DFT results

dissociation of adsorbed SiI3CH3 into SiI2CH3* and I* on Si-terminated Mo3Si(110) was studied in r²SCAN+rVV10//rev-vdW-DF2 (remark: not checked against measurements), where its reaction energy (each species adsorbed separately) equals -0.55 eV.

The reaction N-H* + HfCp(NMe2)3 → N-Hf(C5H5)(NMe2)2* + HNMe2 (HfCp(NMe2)3 = (cyclopentadienyl)tris(dimethylamido)hafnium) at a full inhibitor layer of CF3COOH (bound by CF3COOH + NH2* → C2O2F3* + NH3; 3.4 per nm²), less one molecule per cell, on a-Si3N4 with an areal density of 4.3 per nm² for NH2 and 4.3 per nm² for NH (supercell area of 1.16 nm²) was studied in HSE06-D3(BJ)//r²SCAN+rVV10 (remark: not checked against measurements; its edge-sharing tetrahedra may be unusually reactive; one patch of a glass that a learned potential made; the slab has a lower form), where its reaction energy (from the separated reactants to the adsorbed products) equals 0.67 eV and its reaction energy (from the separated reactants to the separated products) equals 0.00 eV.

Within rev-vdW-DF2, the elementary step cyclo[C(CHCH2)CHCHCHCHCH]* + O* -> cyclo[C(CHCH)CHCHCHCHCH]* + OH* on the Mo(321) surface (remark: not checked against measurements) is found to have a reaction energy (each species adsorbed separately) of 0.54 eV.

Within rev-vdW-DF2//r²SCAN+rVV10, the reaction OH* + BuSH → SBu* + H2O (BuSH = butanethiol) on amorphous SiO2 with 4.1×10¹⁴ OH/cm² (supercell area of 1.45 nm²) (remark: not checked against measurements; one patch of a glass that a learned potential made; the slab has a lower form) is found to have a reaction energy (from the separated reactants to the adsorbed products) of 0.26 eV, a reaction energy (from the separated reactants to the separated products) of 0.31 eV and a desorption energy of the gaseous product of 0.06 eV.

the reaction Rh(Me-amd)* → Rh* + Me-amd* on Si-terminated MnP-type RhSi(011) (axes b < a < c) (Me-amd: N,N'-dimethylacetamidinate) was studied in optB88-vdW//rev-vdW-DF2 (remark: this method puts whole depositions too far uphill), where its reaction energy (each species adsorbed separately) equals 0.27 eV.

The reaction Si-CH3 + HF → Si-F + CH4 of one molecule with one Si-CH3 bond in organosilicate glass (SiCOH) with one methyl group to three Si (modelled as Si30C10O55H30) (mean over 3 typical bonds) was studied in PBE0-D3(BJ) on r²SCAN+rVV10 geometries (remark: the same calculation in r2SCAN+rVV10 missed its lab check on reaction energies; the glass is a bond-switching model), where its reaction energy (from the free gas and the empty glass, with the by-product removed to the gas, negative if favourable) equals -1.36 eV.

Within rev-vdW-DF2, the elementary step CH3C(CH)CH3* → CH3C(C)CH3* + H* on β-Mo2N(001) (Mo/N termination) (remark: not checked against measurements) is found to have a reaction energy (each species adsorbed separately) of -0.48 eV.

Within optB88-vdW//r²SCAN+rVV10, the reaction Ru(tmm)(CO)3 → Ru(tmm)(CO)2* + CO* (Ru(tmm)(CO)3 = tricarbonyl(trimethylenemethane)ruthenium) at a full inhibitor layer of benzaldehyde (bound by benzaldehyde → C7H5O* + ½ H2; 2.5 per nm²) on bare Ru(0001) surface (supercell area of 1.57 nm²) (remark: not checked against measurements; a spectator ligand has slipped on or left its metal; other bonds change too; the inhibitors move aside, over an unknown barrier) is found to have a reaction energy (from the separated reactants to the adsorbed products) of 0.46 eV.

the reaction of a surface-bound acac ligand with one O adatom yielding surface-bound CH3C(O)CHC(CH2)O and OH on the (111) face of Ni (acac: acetylacetonate) was studied in rev-vdW-DF2 (remark: not checked against measurements), where its reaction energy (each species adsorbed separately) equals 0.17 eV.

the reaction of adsorbed TiCl4 with adsorbed AlH3 to give adsorbed AlH3Cl and adsorbed TiCl3 on Al-terminated γ-TiAl(110) was studied in r²SCAN+rVV10//rev-vdW-DF2 (remark: this method puts whole depositions too far uphill; a bond is so stretched that an adsorbate may be little more than its pieces; the energy of spin polarization is rev-vdW-DF2's; the slab's lower magnetic state isn't used), where its reaction energy (each species adsorbed separately) equals -0.13 eV.

the reaction cyclo[CH2CH2CH2CH2CH]* → cyclo[CH2CH2CH2CHCH]* + H* on Al/Ni-terminated NiAl(110) was studied in rev-vdW-DF2 (remark: not checked against measurements), where its reaction energy (each species adsorbed separately) equals -0.07 eV.

Within rev-vdW-DF2, the elementary step chain-C6* → 2 CCC* over Rh(111) (chain-C6: a chain of bare carbon atoms) (remark: not checked against measurements) is found to have a reaction energy (each species adsorbed separately) of 0.23 eV.

The reaction O-H* + Ti(NMe2)4 → O-Ti(NMe2)3* + HNMe2 (Ti(NMe2)4 = tetrakis(dimethylamido)titanium) at a full inhibitor layer of butanethiol (bound by BuSH + OH* → C4H9S* + H2O; 2.7 per nm²) on amorphous TiO2 with 4.1×10¹⁴ OH/cm² (supercell area of 1.46 nm²) was studied in rev-vdW-DF2//r²SCAN+rVV10 (remark: not checked against measurements; a surface atom is drawn up, over an unknown barrier; one patch of a glass that a learned potential made; the separated products may be too high), where its reaction energy (from the separated reactants to the separated products) equals -0.64 eV.

Within optB88-vdW//r²SCAN+rVV10, the reaction SiH2(NEt2)2 → SiH(NEt2)2* + H* (SiH2(NEt2)2 = bis(diethylamino)silane) on bare Cu(111) (1.48 nm² cell) (remark: not checked against measurements) is found to have a reaction energy (from the separated reactants to the adsorbed products, with the surface annealed) of -1.47 eV.

the Si3H8* + Cl* -> SiH3SiH2SiH2* + HCl* step on the Ru/Si-terminated CsCl-type RuSi(110) slab was studied in RPBE//rev-vdW-DF2 (remark: not checked against measurements; an adsorbate has partly split), where its reaction energy (each species adsorbed separately) equals 0.74 eV.

the reaction CH3CH* → CH3* + CH* on Ni-terminated δ-Ni2Si(100) (axes b < a < c) was studied in rev-vdW-DF2 (remark: not checked against measurements), where its reaction energy (each species adsorbed separately) equals 0.30 eV.